DFT results

According to r2SCAN, Ba2Mg2P2O [P6_3/mmc] has a theoretical smallest valence-to-conduction band gap at the same k-point of 1.763 eV. According to WC, Cs2CoS2F [P-3m1] (+1.5% uniaxial deformation along [0001]) has a theoretical smallest valence-to-conduction band gap at the same k-point of 0.914 eV. According to HSE06, MgAgF3 [R-3] has a theoretical smallest valence-to-conduction band gap at the same k-point of 3.890 eV. At the r²SCAN+D3(BJ) level, Ca3PBr3 [Pm-3m] shows a theoretical smallest valence-to-conduction band gap at the same k-point of 1.966 eV. At the PBEsol level, ScAgO2 [P6_3/mmc] (at a pressure of 16 GPa) shows a theoretical smallest valence-to-conduction band gap at the same k-point of 2.590 eV. At the HSE06 level, AuTlBr4 [C2/m] shows a theoretical smallest valence-to-conduction band gap at the same k-point of 1.663 eV. At the HISS+SOC level, ZrGe2O6 [P-31m] (shear strain of +6.75% between the [11-20] and [0001] directions) shows a theoretical smallest valence-to-conduction band gap at the same k-point of 6.193 eV. According to HSE06, chalcopyrite silver indium ditelluride (biaxial ε∥ = -1.6%, (100) plane) has a theoretical smallest valence-to-conduction band gap at the same k-point of 0.989 eV, an E_strain of 2.392 meV/atom and a mean in-plane stress (negative in compression) of -0.706 GPa. As measured, unstrained AgInTe2 (I-42d) has a smallest direct gap of 1.12 eV (300 K, absorption).